* SrAuIn in Pnma, r2SCAN structure, axes b < a < c: r2SCAN + Boltzmann transport with a constant mean free path (remark: not checked against measurements) transverse orbital magnetoresistance Δρ/ρ (averaged over three axes, with field times mean free path at 100 T nm) 2.8 %, transverse orbital magnetoresistance Δρ/ρ (averaged over three axes, with field times mean free path at 1000 T nm) 67 %, longitudinal orbital magnetoresistance Δρ/ρ (averaged over three axes, with field times mean free path at 100 T nm) 1.2 %, longitudinal orbital magnetoresistance Δρ/ρ (averaged over three axes, with field times mean free path at 1000 T nm) 21 %
* Lu3Ir2Ge3 in Cmcm, r2SCAN structure, axes a < b < c: r2SCAN+SOC + Boltzmann transport with a constant mean free path (remark: not checked against measurements) transverse orbital magnetoresistance Δρ/ρ (averaged over three axes, with field times mean free path at 100 T nm) 1.3 %, transverse orbital magnetoresistance Δρ/ρ (averaged over three axes, with field times mean free path at 1000 T nm) 45 %, longitudinal orbital magnetoresistance Δρ/ρ (averaged over three axes, with field times mean free path at 100 T nm) 0.41 %, longitudinal orbital magnetoresistance Δρ/ρ (averaged over three axes, with field times mean free path at 1000 T nm) 8.0 %
* SrPb₃ in Pm-3m, no. 221, DFT-r2SCAN optimised crystal structure: HSE06 + Boltzmann transport with a constant mean free path (remark: not checked against measurements; the lattice has imaginary phonons at 295 K in one or more functionals) transverse orbital magnetoresistance Δρ/ρ (averaged over three axes, with field times mean free path at 100 T nm) 7.4 %, transverse orbital magnetoresistance Δρ/ρ (averaged over three axes, with field times mean free path at 1000 T nm) 150 %, longitudinal orbital magnetoresistance Δρ/ρ (averaged over three axes, with field times mean free path at 100 T nm) 2.5 %, longitudinal orbital magnetoresistance Δρ/ρ (averaged over three axes, with field times mean free path at 1000 T nm) 22 %
* CsCl-type TiFe, DFT-r2SCAN optimised crystal structure: HSE06 + Boltzmann transport with a constant mean free path (remark: not checked against measurements) transverse orbital magnetoresistance Δρ/ρ (averaged over three axes, with field times mean free path at 100 T nm) 0.55 %, transverse orbital magnetoresistance Δρ/ρ (averaged over three axes, with field times mean free path at 1000 T nm) 47 %, longitudinal orbital magnetoresistance Δρ/ρ (averaged over three axes, with field times mean free path at 100 T nm) 0.023 %, longitudinal orbital magnetoresistance Δρ/ρ (averaged over three axes, with field times mean free path at 1000 T nm) 0.38 %
* L12 Pd₃Pb, DFT-r2SCAN optimised crystal structure: HSE06 + Boltzmann transport with a constant mean free path (remark: not checked against measurements) transverse orbital magnetoresistance Δρ/ρ (averaged over three axes, with field times mean free path at 100 T nm) 2.6 %, transverse orbital magnetoresistance Δρ/ρ (averaged over three axes, with field times mean free path at 1000 T nm) 110 %, longitudinal orbital magnetoresistance Δρ/ρ (averaged over three axes, with field times mean free path at 100 T nm) 1.2 %, longitudinal orbital magnetoresistance Δρ/ρ (averaged over three axes, with field times mean free path at 1000 T nm) 14 %
* ZrMoP in P-62m, no. 189, DFT-r2SCAN optimised crystal structure: r2SCAN + Boltzmann transport with a constant mean free path (remark: not checked against measurements) transverse orbital magnetoresistance Δρ/ρ (averaged over three axes, with field times mean free path at 100 T nm) 3.4 %, transverse orbital magnetoresistance Δρ/ρ (averaged over three axes, with field times mean free path at 1000 T nm) 76 %, longitudinal orbital magnetoresistance Δρ/ρ (averaged over three axes, with field times mean free path at 100 T nm) 1.8 %, longitudinal orbital magnetoresistance Δρ/ρ (averaged over three axes, with field times mean free path at 1000 T nm) 33 %
* Sc₃NiC₄ in Immm, no. 71, structure optimized with r2SCAN, axes chosen so that c > b > a: HSE06 + Boltzmann transport with a constant mean free path (remark: not checked against measurements) transverse orbital magnetoresistance Δρ/ρ (averaged over three axes, with field times mean free path at 100 T nm) 1.7 %, transverse orbital magnetoresistance Δρ/ρ (averaged over three axes, with field times mean free path at 1000 T nm) 73 %, longitudinal orbital magnetoresistance Δρ/ρ (averaged over three axes, with field times mean free path at 100 T nm) 0.44 %, longitudinal orbital magnetoresistance Δρ/ρ (averaged over three axes, with field times mean free path at 1000 T nm) 10 %
* Lu₅Si₃C in P6₃/mcm, no. 193, DFT-r2SCAN optimised crystal structure: HSE06 + Boltzmann transport with a constant mean free path (remark: not checked against measurements) transverse orbital magnetoresistance Δρ/ρ (averaged over three axes, with field times mean free path at 100 T nm) 2.9 %, transverse orbital magnetoresistance Δρ/ρ (averaged over three axes, with field times mean free path at 1000 T nm) 63 %, longitudinal orbital magnetoresistance Δρ/ρ (averaged over three axes, with field times mean free path at 100 T nm) 1.5 %, longitudinal orbital magnetoresistance Δρ/ρ (averaged over three axes, with field times mean free path at 1000 T nm) 23 %
* CaAu₂Si₂ in I4/mmm, no. 139, DFT-r2SCAN optimised crystal structure: LAK + Boltzmann transport with a constant mean free path (remark: not checked against measurements) transverse orbital magnetoresistance Δρ/ρ (averaged over three axes, with field times mean free path at 100 T nm) 0.54 %, transverse orbital magnetoresistance Δρ/ρ (averaged over three axes, with field times mean free path at 1000 T nm) 19 %, longitudinal orbital magnetoresistance Δρ/ρ (averaged over three axes, with field times mean free path at 100 T nm) 0.25 %, longitudinal orbital magnetoresistance Δρ/ρ (averaged over three axes, with field times mean free path at 1000 T nm) 11 %
* BaSi in Cmcm, no. 63, relaxed using the r2SCAN functional, c the shortest axis and b the longest: PBEsol + Boltzmann transport with a constant mean free path (remark: not checked against measurements) transverse orbital magnetoresistance Δρ/ρ (averaged over three axes, with field times mean free path at 100 T nm) 1.9 %, transverse orbital magnetoresistance Δρ/ρ (averaged over three axes, with field times mean free path at 1000 T nm) 84 %, longitudinal orbital magnetoresistance Δρ/ρ (averaged over three axes, with field times mean free path at 100 T nm) 0.36 %, longitudinal orbital magnetoresistance Δρ/ρ (averaged over three axes, with field times mean free path at 1000 T nm) 5.4 %
* BaNi2P4 in I4/mmm, r2SCAN structure: r2SCAN + Boltzmann transport with a constant mean free path (remark: not checked against measurements) transverse orbital magnetoresistance Δρ/ρ (averaged over three axes, with field times mean free path at 100 T nm) 2.5 %, transverse orbital magnetoresistance Δρ/ρ (averaged over three axes, with field times mean free path at 1000 T nm) 61 %, longitudinal orbital magnetoresistance Δρ/ρ (averaged over three axes, with field times mean free path at 100 T nm) 1.0 %, longitudinal orbital magnetoresistance Δρ/ρ (averaged over three axes, with field times mean free path at 1000 T nm) 16 %
* KAu₃Sn₃ in Pmmn, no. 59, structure optimized with r2SCAN, axes chosen so that c > b > a: PBEsol + Boltzmann transport with a constant mean free path (remark: not checked against measurements) transverse orbital magnetoresistance Δρ/ρ (averaged over three axes, with field times mean free path at 100 T nm) 2.8 %, transverse orbital magnetoresistance Δρ/ρ (averaged over three axes, with field times mean free path at 1000 T nm) 61 %, longitudinal orbital magnetoresistance Δρ/ρ (averaged over three axes, with field times mean free path at 100 T nm) 1.6 %, longitudinal orbital magnetoresistance Δρ/ρ (averaged over three axes, with field times mean free path at 1000 T nm) 26 %
* Nb₃Rh in Pm-3n, no. 223, DFT-r2SCAN optimised crystal structure: LAK + Boltzmann transport with a constant mean free path (remark: not checked against measurements) transverse orbital magnetoresistance Δρ/ρ (averaged over three axes, with field times mean free path at 100 T nm) 1.4 %, transverse orbital magnetoresistance Δρ/ρ (averaged over three axes, with field times mean free path at 1000 T nm) 28 %, longitudinal orbital magnetoresistance Δρ/ρ (averaged over three axes, with field times mean free path at 100 T nm) 0.73 %, longitudinal orbital magnetoresistance Δρ/ρ (averaged over three axes, with field times mean free path at 1000 T nm) 5.7 %
* Hf₃Te₂ in I4/mmm, no. 139, DFT-r2SCAN optimised crystal structure: PBEsol + Boltzmann transport with a constant mean free path (remark: not checked against measurements; without dispersion, so weakly bound layers or chains may lie too far apart) transverse orbital magnetoresistance Δρ/ρ (averaged over three axes, with field times mean free path at 100 T nm) 1.1 %, transverse orbital magnetoresistance Δρ/ρ (averaged over three axes, with field times mean free path at 1000 T nm) 42 %, longitudinal orbital magnetoresistance Δρ/ρ (averaged over three axes, with field times mean free path at 100 T nm) 0.33 %, longitudinal orbital magnetoresistance Δρ/ρ (averaged over three axes, with field times mean free path at 1000 T nm) 13 %
* β-MoGe₂ in I4/mmm, no. 139, DFT-r2SCAN optimised crystal structure: PBEsol + Boltzmann transport with a constant mean free path (remark: not checked against measurements) transverse orbital magnetoresistance Δρ/ρ (averaged over three axes, with field times mean free path at 100 T nm) 1.2 %, transverse orbital magnetoresistance Δρ/ρ (averaged over three axes, with field times mean free path at 1000 T nm) 40 %, longitudinal orbital magnetoresistance Δρ/ρ (averaged over three axes, with field times mean free path at 100 T nm) 0.41 %, longitudinal orbital magnetoresistance Δρ/ρ (averaged over three axes, with field times mean free path at 1000 T nm) 5.5 %
* ZrBi₂ in Pnnm, no. 58, relaxed using the r2SCAN functional, c the shortest axis and b the longest: r2SCAN+SOC + Boltzmann transport with a constant mean free path (remark: not checked against measurements; without dispersion, so weakly bound layers or chains may lie too far apart) transverse orbital magnetoresistance Δρ/ρ (averaged over three axes, with field times mean free path at 100 T nm) 3.3 %, transverse orbital magnetoresistance Δρ/ρ (averaged over three axes, with field times mean free path at 1000 T nm) 93 %, longitudinal orbital magnetoresistance Δρ/ρ (averaged over three axes, with field times mean free path at 100 T nm) 0.81 %, longitudinal orbital magnetoresistance Δρ/ρ (averaged over three axes, with field times mean free path at 1000 T nm) 8.3 %
* C15 ZrMo₂, DFT-r2SCAN optimised crystal structure: r2SCAN+SOC + Boltzmann transport with a constant mean free path (remark: not checked against measurements) transverse orbital magnetoresistance Δρ/ρ (averaged over three axes, with field times mean free path at 100 T nm) 0.51 %, transverse orbital magnetoresistance Δρ/ρ (averaged over three axes, with field times mean free path at 1000 T nm) 23 %, longitudinal orbital magnetoresistance Δρ/ρ (averaged over three axes, with field times mean free path at 100 T nm) 0.12 %, longitudinal orbital magnetoresistance Δρ/ρ (averaged over three axes, with field times mean free path at 1000 T nm) 4.5 %
* LaIr₅ in P6/mmm, no. 191, DFT-r2SCAN optimised crystal structure: PBEsol + Boltzmann transport with a constant mean free path (remark: not checked against measurements) transverse orbital magnetoresistance Δρ/ρ (averaged over three axes, with field times mean free path at 100 T nm) 3.3 %, transverse orbital magnetoresistance Δρ/ρ (averaged over three axes, with field times mean free path at 1000 T nm) 72 %, longitudinal orbital magnetoresistance Δρ/ρ (averaged over three axes, with field times mean free path at 100 T nm) 1.6 %, longitudinal orbital magnetoresistance Δρ/ρ (averaged over three axes, with field times mean free path at 1000 T nm) 24 %
* MoBe12 in I4/mmm, r2SCAN structure: PBEsol + Boltzmann transport with a constant mean free path (remark: not checked against measurements) transverse orbital magnetoresistance Δρ/ρ (averaged over three axes, with field times mean free path at 100 T nm) 2.8 %, transverse orbital magnetoresistance Δρ/ρ (averaged over three axes, with field times mean free path at 1000 T nm) 68 %, longitudinal orbital magnetoresistance Δρ/ρ (averaged over three axes, with field times mean free path at 100 T nm) 1.2 %, longitudinal orbital magnetoresistance Δρ/ρ (averaged over three axes, with field times mean free path at 1000 T nm) 18 %
* Ni2Ga in P63/mmc, r2SCAN structure: r2SCAN+SOC + Boltzmann transport with a constant mean free path (remark: not checked against measurements; the lattice has imaginary phonons at 295 K in one or more functionals) transverse orbital magnetoresistance Δρ/ρ (averaged over three axes, with field times mean free path at 100 T nm) 0.63 %, transverse orbital magnetoresistance Δρ/ρ (averaged over three axes, with field times mean free path at 1000 T nm) 21 %, longitudinal orbital magnetoresistance Δρ/ρ (averaged over three axes, with field times mean free path at 100 T nm) 0.15 %, longitudinal orbital magnetoresistance Δρ/ρ (averaged over three axes, with field times mean free path at 1000 T nm) 4.3 %
* RhB in P63/mmc, r2SCAN structure: LAK + Boltzmann transport with a constant mean free path (remark: not checked against measurements) transverse orbital magnetoresistance Δρ/ρ (averaged over three axes, with field times mean free path at 100 T nm) 0.44 %, transverse orbital magnetoresistance Δρ/ρ (averaged over three axes, with field times mean free path at 1000 T nm) 29 %, longitudinal orbital magnetoresistance Δρ/ρ (averaged over three axes, with field times mean free path at 100 T nm) 0.19 %, longitudinal orbital magnetoresistance Δρ/ρ (averaged over three axes, with field times mean free path at 1000 T nm) 12 %
* LiRuGa₂ in Fm-3m, no. 225, DFT-r2SCAN optimised crystal structure: PBEsol + Boltzmann transport with a constant mean free path (remark: not checked against measurements) transverse orbital magnetoresistance Δρ/ρ (averaged over three axes, with field times mean free path at 100 T nm) 0.41 %, transverse orbital magnetoresistance Δρ/ρ (averaged over three axes, with field times mean free path at 1000 T nm) 17 %, longitudinal orbital magnetoresistance Δρ/ρ (averaged over three axes, with field times mean free path at 100 T nm) 0.21 %, longitudinal orbital magnetoresistance Δρ/ρ (averaged over three axes, with field times mean free path at 1000 T nm) 7.4 %
* LiGe in I41/amd, r2SCAN structure: HSE06 + Boltzmann transport with a constant mean free path (remark: not checked against measurements) transverse orbital magnetoresistance Δρ/ρ (averaged over three axes, with field times mean free path at 100 T nm) 3.4 %, transverse orbital magnetoresistance Δρ/ρ (averaged over three axes, with field times mean free path at 1000 T nm) 76 %, longitudinal orbital magnetoresistance Δρ/ρ (averaged over three axes, with field times mean free path at 100 T nm) 1.8 %, longitudinal orbital magnetoresistance Δρ/ρ (averaged over three axes, with field times mean free path at 1000 T nm) 31 %
* Hf5CuPb3 in P63/mcm, r2SCAN structure: HSE06 + Boltzmann transport with a constant mean free path (remark: not checked against measurements) transverse orbital magnetoresistance Δρ/ρ (averaged over three axes, with field times mean free path at 100 T nm) 3.6 %, transverse orbital magnetoresistance Δρ/ρ (averaged over three axes, with field times mean free path at 1000 T nm) 59 %, longitudinal orbital magnetoresistance Δρ/ρ (averaged over three axes, with field times mean free path at 100 T nm) 1.9 %, longitudinal orbital magnetoresistance Δρ/ρ (averaged over three axes, with field times mean free path at 1000 T nm) 24 %
* BaCuSn₂ in Cmcm, no. 63, relaxed using the r2SCAN functional, c the shortest axis and b the longest: HSE06 + Boltzmann transport with a constant mean free path (remark: not checked against measurements) transverse orbital magnetoresistance Δρ/ρ (averaged over three axes, with field times mean free path at 100 T nm) 3.7 %, transverse orbital magnetoresistance Δρ/ρ (averaged over three axes, with field times mean free path at 1000 T nm) 83 %, longitudinal orbital magnetoresistance Δρ/ρ (averaged over three axes, with field times mean free path at 100 T nm) 1.6 %, longitudinal orbital magnetoresistance Δρ/ρ (averaged over three axes, with field times mean free path at 1000 T nm) 21 %
* ZrAl3-type Pd₃Tl, DFT-r2SCAN optimised crystal structure: PBEsol + Boltzmann transport with a constant mean free path (remark: not checked against measurements) transverse orbital magnetoresistance Δρ/ρ (averaged over three axes, with field times mean free path at 100 T nm) 3.4 %, transverse orbital magnetoresistance Δρ/ρ (averaged over three axes, with field times mean free path at 1000 T nm) 96 %, longitudinal orbital magnetoresistance Δρ/ρ (averaged over three axes, with field times mean free path at 100 T nm) 1.9 %, longitudinal orbital magnetoresistance Δρ/ρ (averaged over three axes, with field times mean free path at 1000 T nm) 52 %
* Re2P in Pnma, r2SCAN structure, axes b < a < c: r2SCAN+SOC + Boltzmann transport with a constant mean free path (remark: not checked against measurements) transverse orbital magnetoresistance Δρ/ρ (averaged over three axes, with field times mean free path at 100 T nm) 1.4 %, transverse orbital magnetoresistance Δρ/ρ (averaged over three axes, with field times mean free path at 1000 T nm) 31 %, longitudinal orbital magnetoresistance Δρ/ρ (averaged over three axes, with field times mean free path at 100 T nm) 0.29 %, longitudinal orbital magnetoresistance Δρ/ρ (averaged over three axes, with field times mean free path at 1000 T nm) 7.0 %
* Heusler ScCu₂In in Fm-3m, no. 225, DFT-r2SCAN optimised crystal structure: PBEsol + Boltzmann transport with a constant mean free path (remark: not checked against measurements) transverse orbital magnetoresistance Δρ/ρ (averaged over three axes, with field times mean free path at 100 T nm) 1.0 %, transverse orbital magnetoresistance Δρ/ρ (averaged over three axes, with field times mean free path at 1000 T nm) 44 %, longitudinal orbital magnetoresistance Δρ/ρ (averaged over three axes, with field times mean free path at 100 T nm) 0.57 %, longitudinal orbital magnetoresistance Δρ/ρ (averaged over three axes, with field times mean free path at 1000 T nm) 9.8 %
* NaPd₃H₂ in Cmmm, no. 65, relaxed using the r2SCAN functional, c the shortest axis and b the longest: HSE06 + Boltzmann transport with a constant mean free path (remark: not checked against measurements) transverse orbital magnetoresistance Δρ/ρ (averaged over three axes, with field times mean free path at 100 T nm) 0.58 %, transverse orbital magnetoresistance Δρ/ρ (averaged over three axes, with field times mean free path at 1000 T nm) 24 %, longitudinal orbital magnetoresistance Δρ/ρ (averaged over three axes, with field times mean free path at 100 T nm) 0.28 %, longitudinal orbital magnetoresistance Δρ/ρ (averaged over three axes, with field times mean free path at 1000 T nm) 8.9 %
* Lu3Ni8Al in P63/mmc, r2SCAN structure: PBEsol + Boltzmann transport with a constant mean free path (remark: not checked against measurements) transverse orbital magnetoresistance Δρ/ρ (averaged over three axes, with field times mean free path at 100 T nm) 5.4 %, transverse orbital magnetoresistance Δρ/ρ (averaged over three axes, with field times mean free path at 1000 T nm) 95 %, longitudinal orbital magnetoresistance Δρ/ρ (averaged over three axes, with field times mean free path at 100 T nm) 2.7 %, longitudinal orbital magnetoresistance Δρ/ρ (averaged over three axes, with field times mean free path at 1000 T nm) 32 %
* CaPd₅ in P6/mmm, no. 191, DFT-r2SCAN optimised crystal structure: r2SCAN+SOC + Boltzmann transport with a constant mean free path (remark: not checked against measurements) transverse orbital magnetoresistance Δρ/ρ (averaged over three axes, with field times mean free path at 100 T nm) 1.9 %, transverse orbital magnetoresistance Δρ/ρ (averaged over three axes, with field times mean free path at 1000 T nm) 43 %, longitudinal orbital magnetoresistance Δρ/ρ (averaged over three axes, with field times mean free path at 100 T nm) 0.88 %, longitudinal orbital magnetoresistance Δρ/ρ (averaged over three axes, with field times mean free path at 1000 T nm) 18 %
* CaNiIn₂ in Cmcm, no. 63, structure optimized with r2SCAN, axes chosen so that b > c > a: PBEsol + Boltzmann transport with a constant mean free path (remark: not checked against measurements) transverse orbital magnetoresistance Δρ/ρ (averaged over three axes, with field times mean free path at 100 T nm) 2.4 %, transverse orbital magnetoresistance Δρ/ρ (averaged over three axes, with field times mean free path at 1000 T nm) 51 %, longitudinal orbital magnetoresistance Δρ/ρ (averaged over three axes, with field times mean free path at 100 T nm) 0.85 %, longitudinal orbital magnetoresistance Δρ/ρ (averaged over three axes, with field times mean free path at 1000 T nm) 19 %